First-principles data

Q: What does TM give for a Ca dopant on an In site (3-fold site) in In3Se4 (space group R-3m) (site fraction 1/12) (remark: doubtful)?
A: The density of states within about 0.4 eV of the Fermi energy is 0.180 states/eV per atom.